{"compound": "Sr2Zn7Al", "space_group": "C222", "system": "Ca atom occupying a Sr lattice site, 1/6 substitution", "method": "DFT (PBEsol)", "electronic DOS in a window of about ±0.4 eV centered on the Fermi energy [states/eV per atom]": 0.469}
{"compound": "GaAl5P6", "space_group": "R3", "method": "GW (G0W0 from r2SCAN)", "calculated width of the largest electronic gap close to E_F [eV]": 2.687, "calculated ε(lowest unoccupied) − ε(highest occupied) [eV]": 2.687}
{"compound": "MgPb3Sn2Se6", "space_group": "P3m1", "system": "Bi atom occupying a Pb lattice site (site 2 of 3), 11.1% Bi doping", "method": "DFT (r2SCAN)", "mean dopant-site bond length (CN = 6) [Å]": 2.998}
{"compound": "Ir3Ga2Al", "space_group": "P4/mmm", "system": "Sn atom occupying a Ga lattice site, 1/8 substitution", "method": "r2SCAN+SOC", "remark": "doubtful: the average over energy may be far from the value at the Fermi level itself, and can even change the other way", "electronic DOS in a window of about ±0.4 eV centered on the Fermi energy [states/eV per atom]": 0.260}